Calculated properties

We ran r2SCAN on HSE06 geometries on carbon-site fluorine (FC) in 4H-silicon carbide (4H polytype, charge 0, spin 1/2, on the quasi-cubic site of C, about Cs symmetry, nucleus: Si with 4 C at 1.87 to 1.89 Å, 3.33 Å from the atom with the most spin) and found that its net unpaired spin inside the atomic Voronoi polyhedron is 0.020 electrons.

When zirconium at an interstitial site (Zr_i) in Si (silicon) (charge +1, spin 3/2, about Td symmetry, nucleus: Si with 4 Si at 2.35 to 2.36 Å, 6.1 Å from the atom with the most spin, mean of 24 alike) is calculated with DD-PBE0 on HSE06 geometries, the net unpaired spin inside the atomic Voronoi polyhedron is 0.011 electrons.

When titanium at an interstitial site (Ti_i) in beta-silicon nitride (charge 0, spin 1, about Ci symmetry, nucleus: Si with 4 N at 1.74 to 1.76 Å, 2.71 Å from the atom with the most spin, mean of 2 alike) is calculated with DD-PBE0 on HSE06 geometries (remark: this charge is never the stable one), the net unpaired spin inside the atomic Voronoi polyhedron is -0.017 electrons.

When a hydrogen–vacancy defect pair (H_i–V_Si) in orthorhombic Si2N2O (disilicon dinitride oxide) [Cmc2_1] (charge -2, spin 1/2, about C1 symmetry, nucleus: Si with 1 O at 1.63 Å and 3 N at 1.70 to 1.75 Å, 1.7 Å from the atom with the most spin) is calculated with PBEsol on HSE06 geometries, the net unpaired spin inside the atomic Voronoi polyhedron is 0.017 electrons.

We ran r2SCAN on HSE06 geometries on W on Hf's site in monoclinic HfO2 [P21/c] (charge +1, spin 1/2, about C1 symmetry, nucleus: Hf with 7 O at 2.03 to 2.23 Å, 3.92 Å from the atom with the most spin) and found that its net unpaired spin inside the atomic Voronoi polyhedron is 0.006 electrons.

When silicon-site niobium (NbSi) in α-quartz silica (charge 0, spin 1/2, about C2 symmetry, nucleus: Nb with 4 O at 1.89 to 1.90 Å, part of the defect and with the most spin) is calculated with HSE06 hybrid DFT, the net unpaired spin inside the atomic Voronoi polyhedron is 0.767 electrons, the l = 0 projected spin population in the atom's PAW sphere is 0.017 electrons, the l = 1 component of the spin population in the atom's PAW sphere is 0.003 electrons and the d-orbital spin population in the atom's PAW sphere is 0.711 electrons.

We ran HSE06 hybrid DFT on a vacancy–phosphorus defect pair (VSi–PSi) in zincblende SiGe [F-43m] (an ordered alloy, charge 0, spin 1/2, about C1 symmetry, nucleus: P with 4 Ge at 2.38 to 2.44 Å, part of the defect, 4.58 Å from the atom with the most spin) (remark: the ground state is unsure) and found that its net unpaired spin inside the atomic Voronoi polyhedron is 0.002 electrons and its l = 1 component of the spin population in the atom's PAW sphere is -0.001 electrons.